Simulation summary

At the r²SCAN on r²SCAN+rVV10 geometries level, a Cl atom (in Cl2HSi; bonded to Si; one of 2 alike) of the adsorbed product of the step O-H* + SiHCl3 → O-SiHCl2* + HCl on SiO2 (amorphous, 4.1 surface OH per nm²) (coverage 0.69 per nm²) (remark: one small patch, and a learned potential made the glass; the surface is metastable, as it has a lower form; the product may have lower forms) shows a ground-state Bader charge of Cl of -0.74 e, a net Bader charge of the core-ionized chlorine atom, core-hole charge included of 0.05 e, a Bader electrons gained by the adsorbate upon core-hole creation (overestimates the charge transfer) of 0.10 and a difference between the highest and lowest initial-state Cl 2p3/2 shifts of like atoms of 0.21 eV.
According to r²SCAN on r²SCAN+rVV10 geometries, a Cl atom (in Cl3Hf; bonded to Hf) of the adsorbed product of the step HfCl4 → HfCl3* + Cl* on O-precovered Ru(0001) (0.25 ML, hcp sites, 2×2) (coverage 0.99 per nm²) (remark: the product may have lower forms) has a ground-state Bader charge of Cl of -0.61 e, a net Bader charge of the core-ionized chlorine atom, core-hole charge included of 0.04 e and a Bader electrons gained by the adsorbate upon core-hole creation (overestimates the charge transfer) of 0.70.
At the r²SCAN on r²SCAN+rVV10 geometries level, a Cl atom (bonded to 3 Rh of the surface; one of 2 alike) of reacted InCl3 (split into ClIn (on Rh) and 2 × Cl (on Rh)) on bare Rh(111) (coverage 1.01 per nm²) (remark: other products may be lower) shows a ground-state Bader charge of Cl of -0.39 e, a net Bader charge of the core-ionized chlorine atom, core-hole charge included of -0.01 e and a Bader electrons gained by the adsorbate upon core-hole creation (overestimates the charge transfer) of 0.66.
According to r²SCAN on r²SCAN+rVV10 geometries, a Cl atom (in Cl5Si2; bonded to Si; one of 2 alike) of reacted Si2Cl6 (split into Cl5Si2 (on Al and O) and Cl (on Al)) on clean (0001)-oriented α-Al2O3 surface (coverage 0.73 per nm²) (remark: other products may be lower) has a ground-state Bader charge of Cl of -0.73 e, a net Bader charge of the core-ionized chlorine atom, core-hole charge included of 0.02 e and a Bader electrons gained by the adsorbate upon core-hole creation (overestimates the charge transfer) of 0.16.
At the r²SCAN on r²SCAN+rVV10 geometries level, a Cl atom (bonded to Al) of intact adsorbed AlCl3 on MgO(100) (clean surface) (coverage 0.71 per nm²) shows a ground-state Bader charge of Cl of -0.83 e, a net Bader charge of the core-ionized chlorine atom, core-hole charge included of 0.00 e and a Bader electrons gained by the adsorbate upon core-hole creation (overestimates the charge transfer) of 0.10.
According to r²SCAN on r²SCAN+rVV10 geometries, a Cl atom (bonded to Si; one of 2 alike) of intact adsorbed SiCl2 on RuAl(110) (clean surface) (coverage 1.00 per nm²) (remark: at best metastable, as a reacted form is lower) has a ground-state Bader charge of Cl of -0.75 e, a net Bader charge of the core-ionized chlorine atom, core-hole charge included of -0.08 e and a Bader electrons gained by the adsorbate upon core-hole creation (overestimates the charge transfer) of 0.75.
According to r²SCAN on r²SCAN+rVV10 geometries, a Cl atom (bonded to Ga) of intact adsorbed GaCl3 on bare a-InGaZnO4 (coverage 0.86 per nm²) (remark: one small patch, and a learned potential made the glass; partly dissociated, with a bond stretched by over 18%) has a ground-state Bader charge of Cl of -0.57 e, a net Bader charge of the core-ionized chlorine atom, core-hole charge included of 0.12 e and a Bader electrons gained by the adsorbate upon core-hole creation (overestimates the charge transfer) of 0.20.
At the r²SCAN on r²SCAN+rVV10 geometries level, a Cl atom (in Cl3Hf; bonded to Hf, and to Ga of the surface; one of 2 alike) of the adsorbed product of the step HfCl4 → HfCl3* + Cl* on bare β-Ga2O3 (010) surface (coverage 0.73 per nm²) (remark: the surface is metastable, as it has a lower form; the product may have lower forms) shows a ground-state Bader charge of Cl of -0.62 e, a net Bader charge of the core-ionized chlorine atom, core-hole charge included of 0.05 e, a Bader electrons gained by the adsorbate upon core-hole creation (overestimates the charge transfer) of 0.30 and a difference between the highest and lowest initial-state Cl 2p3/2 shifts of like atoms of 0.06 eV.
At the r²SCAN on r²SCAN+rVV10 geometries level, a Cl atom (bonded to Zr) of intact adsorbed ZrCl4 on β-Si3N4 (0001) facet functionalized with NH2 at 6.0/nm² and NH at 6.0/nm² (coverage 0.67 per nm²) shows a ground-state Bader charge of Cl of -0.61 e.
According to r²SCAN on r²SCAN+rVV10 geometries, a Cl atom (bonded to Si of the surface; one of 2 alike) of reacted WOCl4 (split into Cl2OW (on Si) and 2 × Cl (on Si)) on bare (100)-oriented silicon surface with asymmetric dimers in a primitive (2×2) pattern (coverage 0.85 per nm²) (remark: other products may be lower) has a ground-state Bader charge of Cl of -0.75 e, a net Bader charge of the core-ionized chlorine atom, core-hole charge included of -0.03 e, a Bader electrons gained by the adsorbate upon core-hole creation (overestimates the charge transfer) of 0.18 and a difference between the highest and lowest initial-state Cl 2p3/2 shifts of like atoms of 0.18 eV.
At the r2SCAN level, Cl trapped at a vacancy in Mo (Im-3m) (Cl next to 9 Mo) shows a Cl Bader charge of -0.80 e and a volume of the Cl atom's Bader basin of 15.1 Å³.
According to r²SCAN on r²SCAN+rVV10 geometries, a Cl atom (in Cl3Si; bonded to Si; one of 2 alike) of reacted SiCl4 (split into Cl3Si (on Cu) and Cl (on Cu)) on bare Cu(111) surface (coverage 1.14 per nm²) (remark: other products may be lower) has a ground-state Bader charge of Cl of -0.74 e, a net Bader charge of the core-ionized chlorine atom, core-hole charge included of -0.05 e, a Bader electrons gained by the adsorbate upon core-hole creation (overestimates the charge transfer) of 0.63 and a difference between the highest and lowest initial-state Cl 2p3/2 shifts of like atoms of 0.13 eV.
At the r²SCAN on r²SCAN+rVV10 geometries level, a Cl atom (bonded to B, and to Si of the surface) of intact adsorbed BCl3 on pristine (010) facet of Pnma NiSi (smallest lattice constant b) (coverage 0.89 per nm²) (remark: the thin slab distorts; the surface is metastable, as it has a lower form; at best metastable, as a reacted form is lower) shows a ground-state Bader charge of Cl of -0.69 e, a net Bader charge of the core-ionized chlorine atom, core-hole charge included of -0.08 e and a Bader electrons gained by the adsorbate upon core-hole creation (overestimates the charge transfer) of 0.49.
According to r²SCAN on r²SCAN+rVV10 geometries, a Cl atom (bonded to Ti of the surface) of the adsorbed product of the step MoO2Cl2 → MoO2Cl* + Cl* on TiN(100) (clean surface) (coverage 0.86 per nm²) (remark: the product may have lower forms) has a ground-state Bader charge of Cl of -0.67 e, a net Bader charge of the core-ionized chlorine atom, core-hole charge included of 0.00 e and a Bader electrons gained by the adsorbate upon core-hole creation (overestimates the charge transfer) of 0.45.
According to r²SCAN on r²SCAN+rVV10 geometries, a Cl atom (bonded to Al and 2 Ni of the surface) of reacted SOCl2 (split into OS (on Al and Ni) and 2 × Cl (on Al and Ni)) on NiAl(110) (clean surface) (coverage 1.08 per nm²) (remark: other products may be lower) has a ground-state Bader charge of Cl of -0.70 e, a net Bader charge of the core-ionized chlorine atom, core-hole charge included of -0.13 e and a Bader electrons gained by the adsorbate upon core-hole creation (overestimates the charge transfer) of 0.47.
At the r²SCAN on r²SCAN+rVV10 geometries level, a Cl atom (bonded to Zr, and to 2 Hf of the surface) of intact adsorbed ZrCl4 on clean (-111)-oriented monoclinic HfO2 surface (coverage 0.76 per nm²) (remark: partly dissociated, with a bond stretched by over 18%) shows a ground-state Bader charge of Cl of -0.73 e, a net Bader charge of the core-ionized chlorine atom, core-hole charge included of 0.00 e and a Bader electrons gained by the adsorbate upon core-hole creation (overestimates the charge transfer) of 0.20.